Calculated properties

Q: What does SevenNet-0+D3(BJ) (machine-learned potential) give for SrCaSn2O6 [Imm2]?
A: The formation energy is -2.39 eV/atom.

Q: What does optB88-vdW give for Ag₂Pd₂Zn [I4/mmm]?
A: The formation energy is -0.28 eV/atom.

Task: estimate the DFT (r2SCAN) result for LiO₈ [F222].
Answer: formation energy -0.20 eV/atom

Task: estimate the SevenNet-0 (machine-learned potential) result for Ba2CdF6 [Immm].
Answer: formation energy -3.26 eV/atom

Task: estimate the MS1 result for Ca₄GeS₅ [I4] (remark: doubtful: the cell isn't fully relaxed).
Answer: formation energy -1.86 eV/atom

Task: estimate the DFT (r2SCAN) result for ordered Al₀.₂₅Ga₀.₇₅As₀.₂₅Sb₀.₇₅ [Pmm2].
Answer: formation energy -0.29 eV/atom

Task: estimate the DFT (r2SCAN) result for LuTeCl [P4/nmm].
Answer: formation energy -1.86 eV/atom

Q: What does SevenNet-0 (machine-learned potential) give for Cd5S2Se3 [R-3m]?
A: The formation energy is -0.49 eV/atom.

Task: estimate the PBEsol+D3 result for Ba2GeS4 [Ama2] (remark: doubtful: it includes the strain energy of another functional's geometry).
Answer: formation energy -1.54 eV/atom

Q: What does hybrid DFT (HSE06) give for Sn2Ge3S2Te3 [Cm]?
A: The formation energy is -0.16 eV/atom.

Q: What does AM05 give for ordered Rb₀.₅Na₀.₅SnCl₃ [R3] (remark: doubtful: it includes the strain energy of another functional's geometry)?
A: The formation energy is -1.33 eV/atom.

Task: estimate the DFT (PBEsol) result for Hf₂InTa [P4/mmm].
Answer: formation energy -0.12 eV/atom

Q: What does DFT (LDA) give for CuPb2P3 [Imm2] (remark: doubtful: it includes the strain energy of another functional's geometry)?
A: The formation energy is 0.18 eV/atom.

Q: What does hybrid DFT (HSE06) give for SrTa2S4O2 [C2]?
A: The formation energy is -1.90 eV/atom.

Task: estimate the PET-OMat-S (machine-learned potential) result for L12 MnNi₃.
Answer: formation energy -0.13 eV/atom

Task: estimate the PET-OMat-S (machine-learned potential) result for Sc4AgAl3 [I4/mmm] (remark: doubtful: it relaxed to a cell whose proportions differ from the given one's by over 8%).
Answer: formation energy -0.41 eV/atom